PBEsol+D3(BJ) gives ordered Hg<sub>0.25</sub>Cd<sub>0.75</sub>S<sub>0.75</sub>Se<sub>0.25</sub> (R3m) (remark: doubtful: the gap is so narrow that the bands may be inverted) a conduction-band effective mass of 0.04 m0.